Simulation summary

| compound | case | theory | remark | thermochemical threshold at 0 K [eV] |
|---|---|---|---|---|
| gas-phase DEA channel Mo(C₆H₆)(CO) + e⁻ → Mo(C₆H₆)⁻ + CO | - | PBE0-D3(BJ)//ωB97X-D3(BJ) | not checked against measurements | 1.67 |
| gas-phase dissociative electron attachment e⁻ + Ge(NHMe)(NEtMe) → Ge(NHMe) + NEtMe⁻ | - | r²SCAN-D4//ωB97X-D3(BJ) | not checked against measurements | 2.32 |
| the gas-phase dissociative electron attachment e⁻ + IrOCl3 → IrCl3⁻ + O | - | r²SCAN-D4//ωB97X-D3(BJ) | not checked against measurements; a ground state's spin is unsure | 1.07 |
| the gas-phase dissociative ionization e⁻ + BCl2(dmp) → BCl(dmp)⁺ + Cl + 2 e⁻ | dmp: 3-dimethylaminopropyl | ωB97M-V//ωB97X-D3(BJ) | not checked against measurements | 9.65 |
| dissociative electron capture by Co(SiCl₃)(CO)₃ in the gas phase giving Co(CO)₃ + SiCl₃⁻ | - | PBE0-D3(BJ)//ωB97X-D3(BJ) | not checked against measurements; the double hybrid and the other functionals disagree | -0.67 |
| the gas-phase dissociative ionization e⁻ + InCpMe2 → InMe2⁺ + Cp + 2 e⁻ | - | PBE0-D3(BJ)//ωB97X-D3(BJ) | not checked against measurements | 8.33 |
| the gas-phase dissociative ionization e⁻ + ZnH(iPr) → ZnH + iPr⁺ + 2 e⁻ | - | ωB97M-V//ωB97X-D3(BJ) | not checked against measurements; unsure, as CCSD(T) disagrees | 9.88 |
| gas-phase dissociative electron attachment e⁻ + ZnH(OtBu) → Zn(OtBu) + H⁻ | - | CCSD(T)//ωB97X-D3(BJ) | not checked against measurements | 2.74 |
| gas-phase ion-pair formation e⁻ + GaMe2(dmp) → GaMe(dmp)⁺ + CH3⁻ + e⁻ | dmp: 3-dimethylaminopropyl | ωB97M-V//ωB97X-D3(BJ) | not checked against measurements | 7.97 |
| gas-phase DEA channel Mg(allyl) + e⁻ → allyl⁻ + Mg | - | ωB97M-V//ωB97X-D3(BJ) | not checked against measurements | -0.11 |
| WSCl₃⁺ + Cl + 2e⁻ channel in electron ionization of gaseous WSCl₄ | - | PBE0-D3(BJ)//ωB97X-D3(BJ) | not checked against measurements | 10.62 |
| gas-phase ion-pair formation e⁻ + tBuNH2 → (CH3)2CNH2⁺ + CH3⁻ + e⁻ | parent molecule: tert-butylamine | CCSD(T)//ωB97X-D3(BJ) | not checked against measurements | 8.72 |
| the gas-phase ion-pair formation e⁻ + SiF3(NHMe) → SiF2(NHMe)⁺ + F⁻ + e⁻ | - | CCSD(T)//ωB97X-D3(BJ) | not checked against measurements | 10.98 |
| S⁻ formation from gas-phase TeS by electron attachment with loss of atomic Te | - | PBE0-D3(BJ)//ωB97X-D3(BJ) | not checked against measurements | 1.34 |
| Br⁻ production by DEA to gas-phase CFBrI with CFI as the neutral fragment | - | B2GP-PLYP-D3(BJ)//ωB97X-D3(BJ) | not checked against measurements | -1.12 |
| ion-pair production in the gas phase (e + Ru(CO)₃(PF₃) → Ru(CO)₃⁺ + PF₃⁻ + e) | - | PBE0-D3(BJ)//ωB97X-D3(BJ) | not checked against measurements | 9.43 |
| gas-phase dissociative ionization e⁻ + Ta(OMe)2 → Ta(OMe)⁺ + OCH3 + 2 e⁻ | - | ωB97M-V//ωB97X-D3(BJ) | not checked against measurements; a ground state's spin is unsure | 12.07 |
| SiH⁺ + O + 2e⁻ channel in electron ionization of gaseous Si(O)H | - | CCSD(T)//ωB97X-D3(BJ) | not checked against measurements | 13.88 |
| the gas-phase dissociative ionization e⁻ + Ir(CO)(PF3) → Ir(PF3) + CO⁺ + 2 e⁻ | - | ωB97M-V//ωB97X-D3(BJ) | not checked against measurements | 16.12 |
| the gas-phase dissociative ionization e⁻ + BiMe → Bi⁺ + CH3 + 2 e⁻ | - | CCSD(T)//ωB97X-D3(BJ) | not checked against measurements; an atom's spin-orbit lowering may be too small | 8.96 |
| gas-phase ion-pair formation e⁻ + Mo(iPrCp)2H → Mo(iPrCp)2⁺ + H⁻ + e⁻ | - | r²SCAN-D4//ωB97X-D3(BJ) | not checked against measurements | 7.56 |
| the gas-phase dissociative ionization e⁻ + Si(NMe2)3(OH) → Si(NMe2)2(OH) + NMe2⁺ + 2 e⁻ | - | ωB97M-V//ωB97X-D3(BJ) | not checked against measurements; a ground state's spin is unsure; the ion is taken intact, though it has a lower isomer | 13.17 |
| gas-phase dissociative electron attachment e⁻ + PCl2(NHMe) → PCl(NHMe) + Cl⁻ | - | B2GP-PLYP-D3(BJ)//ωB97X-D3(BJ) | not checked against measurements | -0.07 |
| the gas-phase dissociative electron attachment e⁻ + GaH(OMe) → GaH⁻ + OCH3 | - | CCSD(T)//ωB97X-D3(BJ) | not checked against measurements | 2.25 |